[r2SCAN] amorphous phase of InGaZnO4 (3 K/ps quench), O atom (bonded to 2 In, 1 Ga and 1 Zn; 2.60 Å from the defect) at interstitial H (charge +1; as a hydroxyl; nearest metals Zn at 2.3 Å, In at 2.7 Å, In at 2.7 Å, In at 2.8 Å and Zn at 3.0 Å) (remark: such values missed their lab check; a learned potential made the glass): oxygen-17 quadrupolar coupling C_Q = -2.83 MHz, η_Q = 0.63